Relaxed structures from a DFT study of interstitial H near the interface of SiO2 on relaxed Si0.5Ge0.5(001)

They can include metastable forms and reference structures, such as a clean host or a free molecule. Learned potentials proposed many of the starting structures, and made any amorphous part.

A periodic cell (Ge47H5O72Si89, charge -1), relaxed in r2SCAN:
213
Lattice="11.1006 0 0 0 11.1006 0 0.0499 0.6202 30.3851" pbc="T T T"
O 10.438 5.547 0.176
O 10.891 0.326 0.337
O 5.337 9.17 0.412
O 3.498 10.943 0.424
Ge 6.598 1.133 0.495
Ge 1.665 7.326 0.492
Si 0.91 1.443 0.75
Si 4.678 4.777 0.728
Si 6.592 6.299 0.756
Si 9.871 10.238 0.814
Si 9.499 4.445 0.909
Si 5.821 8.298 1.718
Si 2.673 0.319 1.791
Ge 5.608 2.911 1.917
Si 2.829 5.739 1.889
Ge 0.076 8.553 1.935
Si 8.186 0.149 2.044
Ge 10.957 3.017 2.084
Si 8.172 5.637 2.332
Ge 4.209 7.18 3.24
Ge 4.093 1.574 3.277
Si 1.43 4.368 3.299
Si 6.945 9.734 3.309
Si 1.506 9.897 3.293
Ge 9.573 1.561 3.443
Ge 9.708 7.162 3.359
Si 6.914 4.151 3.552
Ge 5.5 11.173 4.646
Ge 0.015 0.122 4.692
Si 2.766 2.984 4.7
Ge 0.014 5.703 4.72
Ge 5.493 5.669 4.738
Si 2.834 8.535 4.699
Si 8.349 8.517 4.768
Si 8.312 2.909 4.923
Ge 1.415 1.559 6.093
Si 4.097 4.323 6.137
Ge 1.445 7.118 6.091
Ge 6.977 7.068 6.109
Si 4.14 9.874 6.126
Si 9.713 9.877 6.13
Ge 6.914 1.449 6.151
Si 9.72 4.337 6.161
Ge 5.535 2.945 7.504
Ge 0.031 2.965 7.523
Si 2.755 5.688 7.51
Si 8.335 5.68 7.523
Ge 0.026 8.516 7.511
Ge 5.572 8.515 7.495
Si 2.774 11.241 7.498
Si 8.335 11.201 7.524
Ge 4.127 1.545 8.911
Ge 9.702 1.534 8.89
Si 1.422 4.332 8.916
Si 6.976 4.301 8.894
Ge 4.144 7.093 8.876
Ge 9.692 7.098 8.905
Si 1.431 9.881 8.908
Si 6.981 9.859 8.907
Si 8.357 2.948 10.272
Si 2.789 2.981 10.293
Ge 5.555 5.677 10.27
Ge 11.099 5.672 10.298
Si 2.799 8.503 10.276
Si 8.323 8.508 10.29
Ge 0.017 11.235 10.309
Ge 5.582 11.242 10.289
Ge 1.445 1.58 11.696
Ge 7.014 1.565 11.693
Si 4.149 4.336 11.681
Si 9.698 4.294 11.681
Ge 1.433 7.085 11.673
Ge 6.961 7.093 11.677
Si 4.176 9.858 11.651
Si 9.678 9.862 11.668
Si 8.324 5.66 13.028
Ge 11.081 8.487 13.028
Si 2.851 11.243 13.011
Ge 0.027 2.988 13.114
Ge 5.613 3.031 13.055
Si 2.777 5.666 13.087
Ge 5.544 8.501 13.089
Si 8.358 11.226 13.086
Si 1.415 9.901 14.302
Ge 4.277 1.534 14.392
Ge 9.709 6.989 14.425
Ge 9.711 1.559 14.489
Si 1.454 4.324 14.544
Si 6.957 4.429 14.503
Ge 4.08 7.107 14.491
Si 7.01 9.828 14.457
Si 2.864 2.864 15.803
Si 8.324 3.012 15.811
Si 8.395 8.447 15.797
Si 2.645 8.553 15.775
Ge 0.118 11.244 15.81
Ge 5.541 5.824 15.937
Ge 5.671 11.216 15.861
Ge 0.052 5.713 15.971
Si 2.004 0.998 17.037
Si 10.227 9.401 16.951
Ge 3.686 10.309 16.996
Si 0.852 7.725 17.087
Si 7.127 1.539 17.163
Si 4.235 4.232 17.175
Ge 9.827 4.117 17.341
Si 6.963 7.275 17.286
H 10.828 3.039 17.774
O 8.357 0.869 18.049
O 3.161 5.064 18.133
O 7.636 6.108 18.191
O 6.37 8.388 18.325
Si 5.507 2.638 18.428
H 3.918 9.905 18.447
O 9.881 9.851 18.494
O 1.777 1.254 18.663
O 1.086 7.597 18.722
O 4.356 1.566 18.895
Si 8.805 5.425 19.074
Si 8.924 10.961 19.192
O 0.889 5.133 19.543
O 9.85 6.586 19.511
Si 2.478 4.809 19.585
Si 2.95 1.738 19.692
O 6.253 3.142 19.768
Si 0.338 6.646 19.81
Si 6.574 9.001 19.836
O 7.648 10.217 19.811
O 2.719 3.294 20.041
O 9.825 0.67 20.282
O 8.141 4.783 20.41
O 5.189 9.579 20.377
O 3.043 5.829 20.668
O 5.555 5.415 20.799
O 7.165 7.84 20.822
Si 6.664 4.254 20.855
O 3.03 0.959 21.064
O 0.583 7.162 21.306
Si 4.332 6.136 21.596
O 4.426 7.686 21.816
Si 10.345 11.392 21.782
Si 4.672 9.4 21.972
O 9.746 9.917 22.017
O 2.965 9.623 22.096
O 0.827 11.317 22.063
O 6.73 3.522 22.282
Si 2.441 11.135 22.254
H 4.888 10.824 22.42
Si 7.046 7.844 22.452
O 9.672 1.303 22.84
Si 0.582 6.957 22.904
O 6.088 9.036 22.922
O 4.105 5.388 23.035
O 6.645 6.389 23.077
O 8.529 7.94 23.08
O 10.791 5.651 23.26
Si 9.669 9.007 23.333
O 2.019 6.791 23.556
O 11.063 8.264 23.609
O 2.881 0.636 23.706
Si 6.394 3.071 23.794
O 5.074 2.162 23.902
Si 9.229 1.998 24.22
Si 3.271 6.079 24.235
O 7.636 2.183 24.306
O 9.986 3.408 24.263
Si 10.041 4.986 24.514
Si 7.006 5.847 24.558
O 9.32 9.868 24.64
Si 3.961 1.303 24.696
O 6.261 4.41 24.719
O 8.579 5.6 24.728
O 4.044 7.218 25.092
O 2.827 4.921 25.253
O 9.651 1.157 25.542
O 3.099 2.328 25.6
O 6.55 6.929 25.689
Si 9.96 10.706 25.832
O 4.665 11.388 25.772
O 10.851 5.244 25.891
O 0.472 10.512 25.962
Si 3.157 3.76 26.299
Si 5.124 7.465 26.264
O 5.076 9.006 26.765
O 4.564 3.971 27.063
Si 4.388 10.445 27.062
O 9.322 10.162 27.228
O 2.78 10.311 27.236
Si 1.284 10.872 27.32
O 2.058 3.808 27.459
Si 10.568 5.086 27.46
O 1.146 1.353 27.574
O 4.807 6.56 27.578
O 9.071 5.606 27.826
O 10.703 3.543 27.989
Si 5.096 5.061 28.114
Si 1.046 2.823 28.201
O 0.549 6.033 28.224
O 6.667 4.711 28.272
O 4.918 11.049 28.503
Si 10.059 9.66 28.574
O 0.515 10.144 28.553
O 10.143 8.069 28.786
Si 7.938 5.416 28.954
Si 0.134 7.038 29.421
O 4.376 4.948 29.564
O 7.401 6.805 29.647
H 7.396 2.293 29.669
O 1.469 2.763 29.758
O 9.248 10.287 29.823
O 8.557 4.455 30.128
Si 4.998 11.221 30.131
H 2.74 8.956 30.369

A periodic cell (Ge47H5O72Si89, charge -1), relaxed in r2SCAN:
213
Lattice="11.1006 0 0 0 11.1006 0 0.0499 0.6202 30.3851" pbc="T T T"
H 2.726 8.353 0.031
O 10.364 5.687 0.191
O 10.86 0.36 0.394
O 5.359 9.206 0.441
O 3.537 10.99 0.439
Ge 6.643 1.165 0.534
Ge 1.683 7.348 0.508
Si 0.913 1.459 0.732
Si 4.697 4.804 0.716
Si 6.615 6.324 0.758
Si 9.516 4.508 0.918
Si 9.885 10.233 0.863
Si 5.847 8.32 1.732
Si 2.684 0.349 1.791
Ge 5.624 2.941 1.922
Si 2.85 5.758 1.894
Ge 0.11 8.569 1.971
Si 8.208 0.163 2.08
Ge 10.993 3.066 2.061
Si 8.176 5.661 2.356
Ge 4.229 7.197 3.247
Ge 4.103 1.602 3.281
Si 1.454 4.392 3.309
Si 6.958 9.753 3.333
Si 1.533 9.923 3.309
Ge 9.605 1.602 3.434
Ge 9.723 7.183 3.376
Si 6.919 4.174 3.568
Ge 0.032 0.15 4.693
Si 2.78 3.003 4.713
Ge 0.027 5.718 4.729
Si 2.855 8.552 4.708
Ge 5.506 11.193 4.653
Ge 5.501 5.69 4.754
Si 8.362 8.535 4.786
Si 8.33 2.928 4.923
Ge 1.429 1.574 6.102
Ge 1.459 7.135 6.096
Ge 6.989 7.084 6.121
Si 4.154 9.89 6.136
Si 9.727 9.902 6.135
Ge 6.93 1.465 6.151
Si 4.107 4.342 6.152
Si 9.732 4.352 6.167
Ge 0.038 2.976 7.527
Ge 5.548 2.957 7.508
Si 2.76 5.704 7.522
Si 8.344 5.692 7.529
Ge 0.038 8.533 7.514
Ge 5.581 8.529 7.503
Si 2.784 11.25 7.504
Si 8.343 11.216 7.531
Ge 9.708 1.548 8.898
Ge 4.136 1.553 8.912
Si 1.426 4.339 8.92
Si 6.985 4.313 8.9
Ge 4.151 7.11 8.884
Ge 9.701 7.112 8.905
Si 1.442 9.891 8.915
Si 6.986 9.872 8.913
Si 2.794 2.983 10.292
Si 8.359 2.958 10.282
Ge 5.558 5.684 10.271
Ge 11.096 5.674 10.298
Si 2.804 8.513 10.289
Si 8.325 8.515 10.287
Ge 0.028 11.246 10.309
Ge 5.582 11.249 10.296
Ge 1.452 1.589 11.704
Ge 7.009 1.575 11.698
Si 4.152 4.335 11.675
Si 9.697 4.302 11.693
Ge 1.438 7.072 11.669
Ge 6.964 7.098 11.676
Si 4.175 9.874 11.666
Si 9.686 9.87 11.652
Si 8.314 5.662 13.04
Ge 11.075 8.476 12.999
Si 2.85 11.259 13.036
Ge 0.033 2.997 13.122
Ge 5.604 3.04 13.067
Si 2.772 5.642 13.085
Ge 5.541 8.499 13.086
Si 8.369 11.235 13.067
Si 1.397 9.881 14.275
Ge 4.265 1.571 14.434
Ge 9.713 6.993 14.416
Si 7.027 9.834 14.421
Ge 9.706 1.569 14.483
Si 6.941 4.436 14.523
Ge 4.075 7.082 14.471
Si 1.457 4.313 14.574
Si 2.629 8.518 15.731
Si 8.323 3.022 15.818
Si 8.391 8.453 15.769
Ge 0.087 11.21 15.778
Ge 5.715 11.225 15.824
Si 2.835 2.862 15.902
Ge 0.053 5.729 15.973
Ge 5.509 5.826 15.964
Ge 3.745 10.25 16.882
Si 2.011 0.852 16.984
Si 10.196 9.398 16.957
Si 0.839 7.747 17.091
Si 7.142 1.536 17.167
Ge 9.818 4.148 17.342
Si 4.223 4.253 17.267
Si 6.95 7.306 17.256
H 10.815 3.076 17.804
O 8.38 0.901 18.068
O 7.628 6.173 18.197
O 6.371 8.453 18.281
H 3.937 9.868 18.342
Si 5.504 2.615 18.423
O 3.257 5.065 18.363
O 9.816 9.827 18.498
O 1.818 0.77 18.637
O 1.069 7.654 18.732
O 4.317 1.563 18.847
Si 8.796 5.469 19.064
Si 8.93 10.984 19.215
O 0.854 5.2 19.524
O 9.827 6.631 19.543
Si 2.875 1.555 19.589
Si 2.342 4.601 19.629
O 2.229 3.017 19.667
O 6.254 3.069 19.782
Si 0.32 6.706 19.82
Si 6.564 9.06 19.783
O 7.596 10.296 19.821
O 9.869 0.655 20.288
O 5.128 9.605 20.326
O 8.111 4.796 20.372
O 7.066 7.896 20.799
Si 6.687 4.185 20.858
O 5.511 5.288 20.876
O 2.934 5.069 21.04
O 3.13 0.993 21.06
O 3.987 7.417 21.183
O 0.628 7.187 21.313
Si 4.201 5.878 21.604
Si 4.421 8.911 21.623
Si 10.382 11.449 21.823
O 0.896 11.257 21.981
O 3.109 9.71 22.09
O 9.597 10.103 22.177
Si 2.488 11.203 22.245
O 6.845 3.443 22.263
Si 6.958 7.898 22.435
O 9.911 1.566 22.768
O 5.589 8.767 22.757
Si 0.509 6.992 22.922
O 6.749 6.383 22.987
O 8.259 8.369 23.142
O 4.186 5.695 23.209
O 10.909 5.568 23.262
O 1.985 7.008 23.566
O 10.779 8.151 23.599
Si 9.58 9.256 23.6
O 3.011 0.652 23.675
Si 6.551 3.011 23.791
O 5.206 2.126 23.893
H 10.71 10.419 24.129
Si 9.379 2.009 24.234
O 7.761 2.07 24.262
Si 3.194 6.31 24.34
O 9.952 3.483 24.466
Si 7.074 5.881 24.498
Si 10.091 5.064 24.561
Si 4.02 1.39 24.708
O 6.451 4.382 24.665
O 8.663 5.787 24.688
O 8.985 9.555 25.106
O 2.727 5.101 25.285
O 3.927 7.421 25.252
O 9.844 1.076 25.444
O 3.151 2.527 25.437
O 6.471 6.936 25.579
Si 10.102 10.582 25.731
O 10.903 5.38 25.924
O 4.628 11.509 25.855
O 0.606 10.302 26.103
Si 3.16 3.899 26.256
Si 5.156 7.574 26.294
O 5.219 9.123 26.769
O 4.587 4.162 26.968
Si 4.457 10.513 27.128
O 9.52 10.429 27.319
O 2.881 10.286 27.389
Si 1.363 10.825 27.419
O 1.252 1.339 27.492
O 2.122 3.802 27.46
Si 10.61 5.1 27.476
O 4.915 6.692 27.64
O 9.108 5.606 27.84
O 10.748 3.525 27.899
Si 1.084 2.792 28.141
Si 5.138 5.157 28.104
O 6.693 4.742 28.275
O 0.583 5.983 28.321
O 5.023 11.135 28.544
Si 10.158 9.756 28.601
O 10.261 8.137 28.676
O 0.627 10.232 28.745
Si 7.97 5.434 28.963
Si 0.148 7.087 29.421
O 4.398 4.995 29.542
H 7.443 2.315 29.707
O 1.456 2.725 29.714
O 7.434 6.823 29.659
O 9.291 10.223 29.897
O 8.591 4.478 30.142
Si 5.049 11.27 30.172

A periodic cell (Ge47H5O72Si89, charge -1), relaxed in r2SCAN:
213
Lattice="11.1006 0 0 0 11.1006 0 0.0499 0.6202 30.3851" pbc="T T T"
H 2.712 8.373 0.003
O 10.476 5.561 0.179
O 10.921 0.354 0.349
O 5.371 9.201 0.388
O 3.522 10.961 0.442
Ge 6.616 1.166 0.497
Ge 1.688 7.359 0.503
Si 4.705 4.821 0.738
Si 0.941 1.459 0.791
Si 6.625 6.332 0.77
Si 9.885 10.27 0.801
Si 9.534 4.469 0.923
Si 5.84 8.336 1.706
Si 2.701 0.327 1.815
Ge 5.624 2.939 1.915
Si 2.847 5.768 1.897
Ge 0.085 8.581 1.932
Si 8.204 0.176 2.041
Ge 10.979 3.038 2.107
Si 8.2 5.659 2.344
Ge 4.23 7.209 3.24
Ge 4.118 1.598 3.285
Si 1.454 4.391 3.31
Si 6.964 9.76 3.307
Si 1.519 9.91 3.302
Ge 9.731 7.187 3.366
Ge 9.587 1.578 3.453
Si 6.932 4.171 3.554
Ge 0.03 0.137 4.698
Si 2.785 3.001 4.708
Ge 0.033 5.723 4.728
Ge 5.509 5.689 4.739
Si 2.848 8.548 4.706
Ge 5.52 11.193 4.651
Si 8.363 8.537 4.769
Si 8.324 2.924 4.929
Ge 1.431 1.573 6.096
Si 4.115 4.339 6.143
Ge 1.463 7.13 6.101
Ge 6.994 7.084 6.11
Si 4.155 9.89 6.127
Si 9.727 9.891 6.136
Ge 6.93 1.463 6.161
Si 9.735 4.351 6.162
Ge 0.044 2.975 7.524
Ge 5.548 2.956 7.512
Si 2.769 5.696 7.519
Si 8.348 5.692 7.524
Ge 0.04 8.526 7.518
Ge 5.584 8.526 7.495
Si 8.349 11.211 7.531
Si 2.787 11.251 7.5
Ge 9.717 1.544 8.894
Ge 4.138 1.551 8.916
Si 1.433 4.336 8.92
Si 6.991 4.311 8.898
Ge 4.161 7.102 8.878
Ge 9.706 7.104 8.909
Si 1.447 9.889 8.912
Si 6.992 9.865 8.91
Si 2.796 2.981 10.298
Si 8.37 2.956 10.277
Ge 5.567 5.682 10.273
Ge 11.107 5.672 10.302
Si 2.815 8.509 10.279
Si 8.331 8.509 10.291
Ge 0.029 11.24 10.31
Ge 5.591 11.243 10.293
Ge 1.453 1.579 11.703
Ge 7.024 1.567 11.69
Si 4.16 4.337 11.679
Si 9.704 4.298 11.694
Ge 1.449 7.082 11.666
Ge 6.971 7.094 11.685
Si 4.191 9.857 11.661
Si 9.688 9.863 11.663
Si 8.325 5.661 13.046
Ge 11.093 8.481 13.011
Si 2.86 11.239 13.017
Ge 0.032 2.985 13.123
Ge 5.621 3.03 13.053
Si 2.789 5.664 13.085
Ge 5.557 8.495 13.104
Si 8.364 11.223 13.079
Si 1.423 9.882 14.292
Ge 4.284 1.537 14.391
Ge 9.728 6.997 14.421
Ge 9.706 1.55 14.488
Si 1.469 4.321 14.541
Si 6.948 4.424 14.517
Ge 4.088 7.093 14.502
Si 7.029 9.829 14.463
Si 2.874 2.866 15.807
Si 8.311 2.998 15.815
Si 2.645 8.535 15.776
Si 8.431 8.457 15.802
Ge 0.12 11.225 15.784
Ge 5.677 11.216 15.855
Ge 0.061 5.707 15.96
Ge 5.523 5.801 15.973
Si 1.998 0.986 16.997
Si 10.264 9.402 16.985
Ge 3.687 10.304 16.971
Si 0.866 7.693 17.108
Si 7.124 1.524 17.181
Si 4.24 4.182 17.24
Ge 9.833 4.105 17.318
Si 6.989 7.265 17.251
H 10.834 3.03 17.756
O 8.368 0.832 18.018
O 7.663 6.134 18.2
O 3.183 4.912 18.291
O 6.393 8.421 18.257
H 3.909 9.906 18.425
Si 5.49 2.571 18.477
O 9.966 9.9 18.524
O 1.728 1.218 18.607
O 1.119 7.499 18.733
O 4.304 1.524 18.883
Si 8.818 5.395 19.057
Si 8.982 11.002 19.203
O 9.877 6.524 19.546
O 0.896 5.041 19.625
Si 2.887 1.568 19.709
Si 2.459 4.619 19.72
Si 0.367 6.569 19.838
Si 6.654 8.999 19.759
O 7.731 10.196 19.82
O 6.185 3.059 19.858
O 2.644 3.099 20.182
O 9.787 0.789 20.281
O 8.14 4.706 20.363
O 5.286 9.586 20.374
O 7.202 7.781 20.703
O 5.603 5.387 20.845
O 3.04 5.595 20.845
O 3.013 0.549 20.902
Si 6.686 4.193 20.881
O 0.628 7.129 21.318
Si 4.359 6.03 21.65
O 4.347 7.622 21.714
Si 10.441 0.572 21.781
Si 4.835 9.169 21.899
O 0.86 0.96 21.999
O 10.188 10.085 22.04
O 6.789 3.537 22.341
Si 7.256 7.873 22.327
Si 2.378 11.118 22.35
H 1.567 9.905 22.497
O 3.824 10.117 22.601
O 9.461 1.353 22.822
O 8.751 8.097 22.803
O 6.239 9.053 22.764
Si 0.655 6.917 22.918
O 6.827 6.486 23.049
O 4.27 5.44 23.164
O 10.902 5.595 23.294
Si 9.893 9.109 23.263
O 2.129 6.786 23.497
O 2.79 0.914 23.694
O 0.053 8.204 23.665
Si 6.397 3.152 23.863
O 5.013 2.348 23.964
Si 9.133 2.019 24.239
O 9.829 3.463 24.284
Si 3.331 6.121 24.298
O 7.542 2.172 24.425
Si 10.076 5.013 24.545
Si 7.119 5.972 24.562
O 9.41 9.87 24.593
Si 3.9 1.429 24.712
O 6.402 4.53 24.744
O 8.702 5.82 24.759
O 4.062 7.285 25.149
O 2.82 4.986 25.305
O 9.636 1.171 25.528
O 6.598 7.071 25.644
O 3.087 2.397 25.721
O 4.639 11.469 25.738
Si 9.991 10.729 25.806
O 10.906 5.182 25.922
O 0.505 10.593 25.96
Si 5.182 7.566 26.278
Si 3.165 3.841 26.368
O 5.119 9.109 26.756
Si 4.401 10.538 27.041
O 4.601 4.085 27.06
O 9.35 10.155 27.192
O 2.8 10.369 27.247
Si 1.306 10.935 27.326
Si 10.61 5.107 27.494
O 1.175 1.411 27.619
O 2.101 3.89 27.561
O 4.924 6.66 27.601
O 9.11 5.634 27.84
O 10.746 3.587 28.08
Si 5.154 5.146 28.125
O 0.577 6.099 28.218
Si 1.095 2.87 28.269
O 6.71 4.745 28.288
O 0.529 10.18 28.54
O 4.932 11.131 28.493
Si 10.076 9.694 28.559
O 10.154 8.11 28.82
Si 7.98 5.445 28.972
Si 0.157 7.079 29.433
O 4.411 5.032 29.562
H 7.418 2.328 29.674
O 7.441 6.834 29.666
O 1.533 2.787 29.818
O 9.265 10.35 29.796
O 8.59 4.479 30.144
Si 5.017 11.26 30.125

A periodic cell (Ge47H5O72Si89, charge +1), relaxed in HSE06:
213
Lattice="11.1006 0 0 0 11.1006 0 0.0499 0.6202 30.3851" pbc="T T T"
O 10.561 5.649 0.128
H 2.795 8.397 0.182
O 10.972 0.376 0.312
O 5.386 9.207 0.394
O 3.553 10.975 0.433
Ge 6.652 1.177 0.496
Si 4.727 4.795 0.702
Si 6.632 6.324 0.719
Si 0.976 1.496 0.775
Si 9.914 10.326 0.779
Si 9.599 4.531 0.885
Ge 1.82 7.462 0.91
Si 5.872 8.328 1.69
Si 2.728 0.353 1.798
Ge 5.645 2.935 1.905
Si 8.229 0.191 2.036
Si 2.921 5.66 1.982
Ge 0.005 8.634 2.015
Ge 11.001 3.066 2.091
Si 8.216 5.673 2.295
Ge 4.274 7.231 3.248
Ge 4.137 1.605 3.285
Si 6.993 9.756 3.291
Si 1.558 9.946 3.307
Ge 9.604 1.604 3.438
Si 1.458 4.36 3.361
Ge 9.706 7.171 3.408
Si 6.962 4.179 3.52
Ge 5.544 11.194 4.633
Ge 0.041 0.159 4.692
Si 2.807 2.985 4.731
Ge 0.046 5.726 4.745
Ge 5.542 5.683 4.732
Si 2.866 8.56 4.704
Si 8.36 8.552 4.786
Si 8.336 2.938 4.915
Ge 6.942 1.474 6.144
Ge 1.443 1.571 6.11
Si 4.13 4.349 6.137
Ge 1.476 7.148 6.1
Ge 6.996 7.095 6.119
Si 4.173 9.903 6.117
Si 9.738 9.908 6.128
Si 9.737 4.356 6.163
Ge 0.046 2.981 7.521
Ge 5.559 2.964 7.5
Si 2.782 5.709 7.508
Si 8.353 5.699 7.521
Ge 0.046 8.543 7.51
Ge 5.583 8.537 7.494
Si 2.8 11.248 7.496
Si 8.357 11.226 7.519
Ge 4.143 1.562 8.902
Ge 9.716 1.554 8.89
Si 1.441 4.347 8.903
Si 6.995 4.321 8.889
Ge 4.158 7.118 8.877
Ge 9.708 7.12 8.896
Si 1.455 9.897 8.906
Si 6.995 9.883 8.895
Si 2.799 2.991 10.277
Si 8.364 2.966 10.266
Ge 5.567 5.692 10.258
Ge 11.108 5.679 10.28
Si 2.807 8.518 10.278
Si 8.329 8.526 10.27
Ge 0.04 11.253 10.296
Ge 5.591 11.256 10.281
Si 4.177 9.882 11.647
Si 9.69 9.878 11.633
Ge 1.456 1.599 11.69
Ge 7.013 1.585 11.682
Si 4.155 4.344 11.657
Si 9.702 4.309 11.67
Ge 1.443 7.079 11.658
Ge 6.968 7.111 11.661
Ge 5.605 3.051 13.046
Si 8.319 5.669 13.011
Ge 11.073 8.482 12.982
Si 8.375 11.243 13.044
Si 2.853 11.264 13.015
Ge 0.033 3.008 13.102
Si 2.779 5.646 13.069
Ge 5.539 8.509 13.069
Si 1.399 9.887 14.252
Ge 4.26 1.581 14.408
Ge 9.708 6.997 14.395
Si 7.029 9.847 14.393
Ge 9.705 1.58 14.461
Si 6.946 4.45 14.494
Ge 4.076 7.091 14.457
Si 1.457 4.323 14.551
Si 2.621 8.524 15.709
Si 8.378 8.457 15.74
Ge 0.085 11.217 15.747
Si 8.324 3.04 15.79
Ge 5.714 11.242 15.789
Si 2.825 2.866 15.872
Ge 0.052 5.739 15.947
Ge 5.521 5.834 15.943
Ge 3.748 10.258 16.843
Si 2.012 0.85 16.949
Si 10.186 9.401 16.91
Si 7.129 1.565 17.131
Si 0.827 7.758 17.068
Si 4.221 4.255 17.221
Ge 9.829 4.153 17.315
Si 6.96 7.31 17.251
H 10.818 3.076 17.784
O 8.356 0.918 18.038
O 7.659 6.196 18.196
O 3.28 5.073 18.334
O 6.374 8.441 18.296
H 3.942 9.872 18.303
Si 5.485 2.627 18.389
O 9.769 9.822 18.448
O 1.82 0.755 18.606
O 1.035 7.665 18.717
O 4.317 1.548 18.795
Si 8.805 5.452 19.051
Si 8.896 10.983 19.152
Si 2.88 1.556 19.533
O 0.881 5.201 19.495
O 2.228 3.013 19.596
Si 2.362 4.591 19.581
O 9.831 6.59 19.602
O 6.152 3.11 19.783
Si 0.329 6.691 19.8
Si 6.539 9.089 19.771
O 7.573 10.322 19.81
O 9.85 0.63 20.243
O 8.096 4.76 20.34
O 5.093 9.613 20.305
Si 6.659 4.202 20.837
O 5.548 5.371 20.905
O 7.056 7.983 20.853
O 3.135 1.034 21.024
O 2.967 5.015 21.006
O 3.895 7.424 21.102
O 0.678 7.143 21.307
Si 4.311 8.918 21.548
Si 4.178 5.901 21.554
Si 10.397 11.36 21.723
O 3.011 9.739 22.008
O 9.934 9.836 21.961
O 0.889 11.409 22.018
Si 2.487 11.263 22.205
O 6.805 3.458 22.252
Si 6.821 7.981 22.456
O 5.414 8.752 22.746
O 9.666 1.205 22.794
Si 0.527 6.891 22.889
O 6.796 6.474 23.018
O 11.007 5.441 23.225
O 4.161 5.773 23.166
O 7.998 8.697 23.252
Si 9.539 9.091 23.323
O 10.588 7.914 23.549
O 1.937 7.053 23.647
O 3.019 0.653 23.652
Si 6.48 3.042 23.77
O 5.077 2.272 23.906
O 9.649 3.462 23.984
Si 9.18 1.95 24.125
O 7.576 1.963 24.261
Si 3.186 6.314 24.336
Si 10.032 4.941 24.403
Si 7.12 5.913 24.5
O 8.723 5.855 24.63
O 9.612 10.019 24.61
Si 3.979 1.41 24.71
O 6.516 4.413 24.655
O 2.732 5.056 25.227
O 3.94 7.375 25.287
O 9.791 1.306 25.484
O 3.073 2.465 25.524
O 6.517 6.953 25.596
O 10.794 4.912 25.822
Si 10.148 10.873 25.82
O 4.652 11.511 25.811
O 0.646 10.679 25.995
Si 3.119 3.889 26.254
Si 5.181 7.559 26.303
O 5.244 9.118 26.747
O 4.542 4.163 26.971
Si 4.485 10.514 27.084
O 9.452 10.331 27.187
O 2.896 10.261 27.3
Si 10.506 4.914 27.389
Si 1.431 10.891 27.393
O 2.069 3.862 27.458
O 4.963 6.679 27.649
O 1.373 1.354 27.732
O 9.026 5.48 27.754
O 10.745 3.443 28.043
O 0.441 5.99 28.048
Si 5.106 5.137 28.118
Si 1.144 2.842 28.266
O 6.637 4.662 28.349
Si 10.119 9.737 28.523
O 5.004 11.135 28.511
O 0.602 10.108 28.551
O 10.101 8.123 28.653
Si 7.942 5.375 28.949
Si 11.119 7.012 29.193
O 4.338 5.023 29.543
O 7.452 6.79 29.615
H 1.342 7.675 29.568
H 7.449 2.326 29.663
O 1.556 2.874 29.82
O 9.33 10.33 29.792
O 8.672 4.497 30.117
Si 5.058 11.273 30.144
